Computed values

formula, system, functional, remark, atoms-in-molecules (AIM) charge of the reacting Al atom at the transition state [e], atoms-in-molecules (AIM) charge of the reacting H atom at the transition state [e]
amorphous Al2O3 surface with an OH density of 7.2 nm⁻², "reaction OH* + HCOOH → O2CH* + H2O, in-plane cell area 1.11 nm²", r2SCAN+rVV10, one patch of a glass that a learned potential made; the slab has a lower form, 2.59, 0.66